Calculated properties

Within r²SCAN, a Ga atom (bonded to 4 O; 3.61 Å from the defect) at an O vacancy holding two H (charge +2; as one H on metal and a hydroxyl; the missing O was bonded to 1 In, 1 Ga and 1 Zn; nearest metals Zn at 1.9 Å, Ga at 2.1 Å, In at 2.9 Å, Ga at 3.3 Å and Ga at 3.3 Å) in a-InGaZnO (In:Ga:Zn = 1:2:1) (remark: not checked against measurements; a learned potential made the glass; without the cell's charged background, about 0.2 eV higher per unit of positive charge; with the core hole its sign may differ) is found to have a Ga 1s XPS binding energy shift (initial-state approximation) referenced to the mean of all Ga sites in the defect-free film of -0.01 eV and an initial-state Ga 1s core-level binding energy shift relative to the same atom in the defect-free structure of 0.06 eV.

Within r²SCAN, a Ga atom (bonded to 4 O; 3.80 Å from the defect) at an O vacancy holding two H (charge +2; as one H on metal and a hydroxyl; the missing O was bonded to 1 In and 2 Ga; nearest metals Ga at 1.9 Å, In at 2.2 Å, Ga at 2.5 Å, Ga at 2.8 Å and Ga at 3.6 Å) in a-InGaO (In:Ga = 1:2) (remark: not checked against measurements; a learned potential made the glass; without the cell's charged background, about 0.2 eV higher per unit of positive charge; with the core hole its sign may differ) is found to have a Ga 1s XPS binding energy shift (initial-state approximation) referenced to the mean of all Ga sites in the defect-free film of 0.04 eV and an initial-state Ga 1s core-level binding energy shift relative to the same atom in the defect-free structure of 0.10 eV.

A Ga atom (bonded to 4 O; 3.73 Å from the defect) at interstitial H (charge -1; as a hydroxyl; nearest metals Ga at 2.4 Å, Ga at 2.4 Å, Ga at 2.9 Å, Ga at 3.3 Å and Ga at 3.4 Å) in amorphous Ga2O3 was studied in r²SCAN (remark: not checked against measurements; a learned potential made the glass; metals trap two of the electrons; includes a lasting rearrangement of the glass; without the cell's charged background, about 0.2 eV higher per unit of positive charge; with the core hole its sign may differ), where its Ga 1s XPS binding energy shift (initial-state approximation) referenced to the mean of all Ga sites in the defect-free film equals 0.33 eV and its initial-state Ga 1s core-level binding energy shift relative to the same atom in the defect-free structure equals -0.10 eV.

A Ga atom (bonded to 5 O; 3.27 Å from the defect) at interstitial H (charge -1; as H on metal; nearest metals Ga at 1.6 Å, In at 2.3 Å, Ga at 3.0 Å, In at 3.1 Å and Ga at 3.2 Å) in a-InGaO (In:Ga = 1:5) was studied in r²SCAN (remark: not checked against measurements; a learned potential made the glass; usually not the lowest form at this charge; without the cell's charged background, about 0.2 eV higher per unit of positive charge; with the core hole its sign may differ), where its Ga 1s XPS binding energy shift (initial-state approximation) referenced to the mean of all Ga sites in the defect-free film equals -0.39 eV and its initial-state Ga 1s core-level binding energy shift relative to the same atom in the defect-free structure equals 0.10 eV.

A Ga atom (bonded to 4 O; 2.90 Å from the defect) at interstitial H (charge +1; as a hydroxyl; nearest metals Ga at 2.4 Å, Ga at 2.4 Å, Ga at 2.6 Å, Ga at 2.9 Å and Ga at 2.9 Å) in a-GaZnO (Ga:Zn = 2:1) was studied in r²SCAN (remark: not checked against measurements; a learned potential made the glass; includes a lasting rearrangement of the glass; without the cell's charged background, about 0.2 eV higher per unit of positive charge; with the core hole its sign may differ), where its Ga 1s XPS binding energy shift (initial-state approximation) referenced to the mean of all Ga sites in the defect-free film equals -0.20 eV and its initial-state Ga 1s core-level binding energy shift relative to the same atom in the defect-free structure equals 0.02 eV.

A Ga atom (bonded to 4 O; to 5 O without the defect; 2.40 Å from the defect) at an O vacancy (charge 0; the missing O was bonded to 3 Ga and 1 Zn; nearest metals Ga at 1.4 Å, Ga at 1.8 Å, Ga at 2.4 Å, Zn at 2.5 Å and Ga at 3.7 Å) in a-InGaZnO (In:Ga:Zn = 1:4:1) was studied in r²SCAN (remark: not checked against measurements; a learned potential made the glass; with the core hole its sign may differ), where its Ga 1s XPS binding energy shift (initial-state approximation) referenced to the mean of all Ga sites in the defect-free film equals 0.06 eV and its initial-state Ga 1s core-level binding energy shift relative to the same atom in the defect-free structure equals 0.10 eV.

A Ga atom (bonded to 4 O; 2.98 Å from the defect) at an O vacancy holding one H (charge +1; as H on metal; the missing O was bonded to 1 In, 2 Ga and 1 Zn; nearest metals Ga at 2.0 Å, Zn at 2.1 Å, In at 2.3 Å, Ga at 2.4 Å and Ga at 3.4 Å) in a-InGaZnO (In:Ga:Zn = 2:3:1) was studied in r²SCAN (remark: not checked against measurements; a learned potential made the glass; includes a lasting rearrangement of the glass; without the cell's charged background, about 0.2 eV higher per unit of positive charge; with the core hole its sign may differ), where its Ga 1s XPS binding energy shift (initial-state approximation) referenced to the mean of all Ga sites in the defect-free film equals 0.02 eV and its initial-state Ga 1s core-level binding energy shift relative to the same atom in the defect-free structure equals -0.13 eV.

Within r²SCAN, a Ga atom (with a share of the trapped electrons; neighbours O at 1.88, 1.95, 2.03 and 2.09 Å; nearest metal Ga at 2.41 Å; 2.56 Å from the defect) at interstitial H (charge -1; as a hydroxyl; nearest metals Ga at 2.4 Å, Ga at 2.6 Å, Ga at 2.7 Å, Zn at 3.0 Å and Ga at 3.2 Å) in a-GaZnO (Ga:Zn = 5:1) (remark: not checked against measurements; a learned potential made the glass; metals trap two of the electrons; without the cell's charged background, about 0.2 eV higher per unit of positive charge; with the core hole its sign may differ) is found to have a Ga 1s XPS binding energy shift (initial-state approximation) referenced to the mean of all Ga sites in the defect-free film of -0.19 eV and an initial-state Ga 1s core-level binding energy shift relative to the same atom in the defect-free structure of -0.01 eV.